DFT (PBEsol) gives Ru in Fm-3m (in compression along [111], other stresses relaxed) (remark: past the first instability in r2SCAN) a true stress in compression at 16% strain of 98.2 GPa.
r2SCAN meta-GGA gives CdTe in F-43m (in compression along [111], other stresses relaxed) a true stress in compression at 0.8% strain of 0.41 GPa, a true stress in compression at 2% strain of 1.04 GPa, a true stress in compression at 4% strain of 1.99 GPa, a true stress in compression at 6% strain of 2.91 GPa, a true stress in compression at 8% strain of 3.77 GPa and a true stress in compression at 10% strain of 4.59 GPa.
DFT (PBEsol) gives GaSb in F-43m (in compression along [111], other stresses relaxed) a true stress in compression at 0.8% strain of 0.76 GPa, a true stress in compression at 2% strain of 1.92 GPa, a true stress in compression at 4% strain of 3.82 GPa, a true stress in compression at 6% strain of 5.54 GPa, a true stress in compression at 8% strain of 7.20 GPa and a true stress in compression at 10% strain of 8.79 GPa.
DFT (PBEsol) predicts that AlAs in F-43m (in compression along [111], other stresses relaxed) has a true stress in compression at 12% strain of 14.2 GPa, a true stress in compression at 14% strain of 16.1 GPa, a true stress in compression at 16% strain of 17.6 GPa and a true stress in compression at 18% strain of 18.7 GPa.